{"compound": "KNbN₂", "space_group": "Pbca", "method": "HSE06 hybrid DFT", "energy of formation [eV per atom]": -0.86}
{"compound": "D019 MgCd3", "space_group": "P63/mmc", "method": "r2SCAN meta-GGA", "energy of formation [eV per atom]": -0.07, "observed": "formation enthalpy = -20.8 kJ/mol for MgCd3 (298 K)"}
{"compound": "ordered Ga₀.₅Al₀.₅N", "space_group": "Pmc2₁", "method": "HSE06 hybrid DFT", "energy of formation [eV per atom]": -1.03}
{"compound": "Pt₃B₂", "space_group": "R3̄c", "method": "DFT (PBE)", "energy of formation [eV per atom]": -0.22}
{"compound": "MoCrCoP₃", "space_group": "P6₃mc", "method": "r2SCAN meta-GGA", "energy of formation [eV per atom]": -0.52}
{"compound": "TaFe₂", "space_group": "I4/mmm", "method": "r2SCAN meta-GGA", "energy of formation [eV per atom]": -0.04, "observed": "TaFe2 (P63/mmc): formation enthalpy = -13.8 kcal/mol, or -0.199 eV/atom (298 K)"}
{"compound": "HfRuGe", "space_group": "P-62m", "method": "r2SCAN meta-GGA", "energy of formation [eV per atom]": -0.79}
{"compound": "ZnC₄O₄", "space_group": "I4̄", "method": "r2SCAN meta-GGA", "energy of formation [eV per atom]": -0.72}
{"compound": "CuI", "space_group": "P3m1", "method": "r2SCAN+D4", "energy of formation [eV per atom]": -0.17, "observed": "CuI (marshite, F-43m): formation enthalpy = -67.8 kJ/mol (298 K)"}
{"compound": "LuCuGe", "space_group": "P6₃mc", "method": "r2SCAN meta-GGA", "energy of formation [eV per atom]": -0.71}
{"compound": "HfIrGe", "space_group": "Pnma", "method": "r2SCAN meta-GGA", "energy of formation [eV per atom]": -0.90}
{"compound": "HfCuAl₂", "space_group": "P4/mmm", "method": "r2SCAN meta-GGA", "energy of formation [eV per atom]": -0.39}
{"compound": "zinc-blende CoO", "space_group": "F4̄3m", "method": "r2SCAN meta-GGA", "energy of formation [eV per atom]": -1.12, "observed": "CoO (cubic, Fm-3m): formation enthalpy = -1.24 eV/atom (298 K)"}
{"compound": "TlCrSn₂Se₆", "space_group": "C2/m", "method": "r2SCAN+rVV10", "energy of formation [eV per atom]": -0.54}
{"compound": "CsPd₅SnS₂", "space_group": "P4/mmm", "method": "r2SCAN+rVV10", "energy of formation [eV per atom]": -0.66}
{"compound": "Cd₂PCl₂", "space_group": "P2₁/c", "method": "r2SCAN+rVV10", "energy of formation [eV per atom]": -0.92}
{"compound": "Mg3Zn", "space_group": "Cmcm", "method": "r2SCAN meta-GGA", "energy of formation [eV per atom]": -0.05}
{"compound": "MnFeAs", "space_group": "P6̄2m", "method": "r2SCAN meta-GGA", "energy of formation [eV per atom]": -0.21}
{"compound": "TiGeO₄", "space_group": "I4̄m2", "method": "r2SCAN meta-GGA", "energy of formation [eV per atom]": -2.52}
{"compound": "AgPbSeI", "space_group": "P3m1", "method": "r2SCAN meta-GGA", "energy of formation [eV per atom]": -0.46}
{"compound": "NaCoF3", "space_group": "Cmcm", "method": "r2SCAN+U", "energy of formation [eV per atom]": -2.62}
{"compound": "RbZn(SO₄)Cl", "space_group": "P2₁/c", "method": "r2SCAN meta-GGA", "energy of formation [eV per atom]": -1.78}
{"compound": "AcBiTe", "space_group": "I4/mmm", "method": "optB86b-vdW", "energy of formation [eV per atom]": -1.24}
{"compound": "BaIr₂BP", "space_group": "P4/nmm", "method": "r2SCAN meta-GGA", "energy of formation [eV per atom]": -0.81}